{"formula": "2H delafossite CuAlO2", "case": "Ta_Cu defect, Ta doping level: 25%", "xc": "LDA", "remark": "doubtful", "net spin moment of the cell [μB]": 0.380, "largest spin moment on one atom [μB]": 0.235}
{"formula": "Ba6ZrS8", "sg": "Fm-3m", "case": "Vac_Ba^× defect, 30 atoms/cell", "xc": "MS1", "net spin moment of the cell [μB]": 1.999, "largest spin moment on one atom [μB]": 0.246}
{"formula": "HFeO2", "sg": "P1", "case": "Zn substituting for Fe (site 2 of 2), 1 in 16", "xc": "r²SCAN", "net spin moment of the cell [μB]": 4, "largest spin moment on one atom [μB]": 3.950}
{"formula": "H4Mn2P2SO9", "sg": "P1", "case": "close pair", "xc": "GGA-PBEsol", "remark": "not the ground state", "net spin moment of the cell [μB]": 16, "largest spin moment on one atom [μB]": 3.329, "interaction energy of the pair (negative for attraction) [eV]": 0.110}
{"formula": "CuPS3", "sg": "P42/mnm", "case": "Pt_Cu defect, Pt doping level: 25%", "xc": "GGA-PBEsol", "remark": "doubtful", "net spin moment of the cell [μB]": 0.222, "largest spin moment on one atom [μB]": 0.061}
{"formula": "AuOCl", "sg": "R-3", "case": "H_O defect, sublattice concentration 1/12", "xc": "r²SCAN", "net spin moment of the cell [μB]": 1, "largest spin moment on one atom [μB]": 0.200}
{"formula": "CdHg3Se3Te", "sg": "R3m", "case": "Te_Cd^× defect, 32 atoms/cell", "xc": "GGA-PBEsol", "remark": "doubtful", "net spin moment of the cell [μB]": 0.250, "largest spin moment on one atom [μB]": 0.081}
{"formula": "BaTiO3", "sg": "C2221", "case": "Rb_Ba defect (site 2 of 2), sublattice concentration 1/6", "xc": "r2SCAN+D3(BJ)-ATM", "net spin moment of the cell [μB]": 1, "largest spin moment on one atom [μB]": 0.478}
{"formula": "NiSe2V2O10", "sg": "P-1", "case": "Va_Se^× defect, 30 atoms/cell", "xc": "r²SCAN", "net spin moment of the cell [μB]": 2.001, "largest spin moment on one atom [μB]": 1.205}
{"formula": "rock-salt YN", "sg": "Fm-3m", "case": "Re substituting for Y, 1 in 16", "xc": "GGA-PBEsol", "net spin moment of the cell [μB]": 2, "largest spin moment on one atom [μB]": 1.003}
{"formula": "FrRbMnF6", "sg": "F-43m", "case": "Rb_Fr^× defect, 36 atoms/cell", "xc": "r²SCAN", "net spin moment of the cell [μB]": 12, "largest spin moment on one atom [μB]": 2.576}
{"formula": "trigonal silver fulminate (AgNCO)", "sg": "R-3", "case": "P_C defect, sublattice concentration 1/6", "xc": "GGA-PBEsol", "remark": "doubtful", "net spin moment of the cell [μB]": 0.500, "largest spin moment on one atom [μB]": 0.095}
{"formula": "CaAl2Se4", "sg": "Cccm", "case": "neutral Al-on-Se antisite (site 2 of 2), 28-atom cell", "xc": "r²SCAN", "net spin moment of the cell [μB]": 1, "largest spin moment on one atom [μB]": 0.218}
{"formula": "CsCl-type NiMn", "case": "Sn_Mn defect, sublattice concentration 1/16", "xc": "GGA-PBEsol", "remark": "doubtful", "net spin moment of the cell [μB]": 63.71}
{"formula": "H2MnOCl2", "sg": "Pnma", "case": "P_O defect, P doping level: 12.5%", "xc": "PBEsol+U", "net spin moment of the cell [μB]": 39, "largest spin moment on one atom [μB]": 4.652}
{"formula": "SrMnBi2", "sg": "C2", "case": "Vac_Mn^× defect (site 1 of 2), 32 atoms/cell", "xc": "vdW-DF2", "remark": "doubtful: the moment doesn't fit the electron count, so bands are partly filled on this k-mesh", "net spin moment of the cell [μB]": 3.254, "largest spin moment on one atom [μB]": 3.508}
{"formula": "Li2O", "sg": "Fm-3m", "case": "Sn_Li defect, sublattice concentration 1/16", "xc": "r²SCAN", "net spin moment of the cell [μB]": 1, "largest spin moment on one atom [μB]": 0.145}
{"formula": "Mg2CoWO6", "sg": "R3", "case": "Ni_Mg defect (site 1 of 2), sublattice concentration 1/8", "xc": "MS-PBEl", "net spin moment of the cell [μB]": 14, "largest spin moment on one atom [μB]": 2.647}
{"formula": "BaLaNO", "sg": "Pca21", "case": "Vac_La^× defect, 32 atoms/cell", "xc": "GGA-PBEsol", "net spin moment of the cell [μB]": 3, "largest spin moment on one atom [μB]": 0.418}
{"formula": "YSc4In3N8", "sg": "P2/m", "case": "neutral Sc vacancy (site 2 of 2), 32-atom cell", "xc": "HISS", "remark": "doubtful", "net spin moment of the cell [μB]": 3}
{"formula": "Ba4N2FBr", "sg": "R-3m", "case": "O_N defect, sublattice concentration 1/8", "xc": "r²SCAN", "remark": "doubtful", "net spin moment of the cell [μB]": 0.000, "largest spin moment on one atom [μB]": 0.000}
{"formula": "Ag2SiSe3", "sg": "P21/c", "case": "Sb_Se defect (4-fold site), sublattice concentration 1/12", "xc": "r²SCAN", "net spin moment of the cell [μB]": 1, "largest spin moment on one atom [μB]": 0.277}
{"formula": "HfZrTaS6", "sg": "P3m1", "case": "Cr_Ta defect, sublattice concentration 1/4", "xc": "rVV10", "remark": "doubtful", "net spin moment of the cell [μB]": 2.905}
{"formula": "CsPbInCl6", "sg": "P312", "case": "Sn_In defect, Sn doping level: 25%", "xc": "r2SCAN+rVV10", "net spin moment of the cell [μB]": 1, "largest spin moment on one atom [μB]": 0.307}
{"formula": "Ca2BiSbO6", "sg": "R-3", "case": "Sn_Sb defect, sublattice concentration 1/4", "xc": "r²SCAN", "remark": "doubtful", "net spin moment of the cell [μB]": 0.407, "largest spin moment on one atom [μB]": 0.030}
{"formula": "Ga3AlNAs3", "sg": "Pmm2", "case": "Ti_Ga defect (site 3 of 3), sublattice concentration 1/12", "xc": "SOGGA11", "net spin moment of the cell [μB]": 0.961, "largest spin moment on one atom [μB]": 0.631}
{"formula": "Cd5ZnS3Se3", "sg": "Cm", "case": "Vac_Cd^× defect (site 4 of 5), 24 atoms/cell", "xc": "LDA", "remark": "doubtful: the moment doesn't fit the electron count, so bands are partly filled on this k-mesh", "net spin moment of the cell [μB]": 0.500, "largest spin moment on one atom [μB]": 0.079}
{"formula": "Mg4HfSnO8", "sg": "F-43m", "case": "Li_i^× defect, 28 atoms/cell", "xc": "HSE", "remark": "doubtful", "net spin moment of the cell [μB]": 0.500, "largest spin moment on one atom [μB]": 0.131}
{"formula": "H4MnO2Br2", "sg": "C2/m", "case": "Vac_H^× defect, 36 atoms/cell", "xc": "optB88-vdW", "remark": "not the ground state", "net spin moment of the cell [μB]": 19, "largest spin moment on one atom [μB]": 4.500}
{"formula": "MnHfF6", "sg": "Fm-3m", "case": "neutral Mn-on-Hf antisite, 32-atom cell", "xc": "TASK", "net spin moment of the cell [μB]": 23, "largest spin moment on one atom [μB]": 4.720}
{"formula": "Ba2SnTe3", "sg": "P-3m1", "case": "Vac_Sn^× defect, 24 atoms/cell", "xc": "LDA", "remark": "doubtful: the moment doesn't fit the electron count, so bands are partly filled on this k-mesh", "net spin moment of the cell [μB]": 1.484, "largest spin moment on one atom [μB]": 0.148}
{"formula": "In2Si2O7", "sg": "Fd-3m", "case": "Au_Si defect, sublattice concentration 1/8", "xc": "r²SCAN", "net spin moment of the cell [μB]": 1, "largest spin moment on one atom [μB]": 0.373}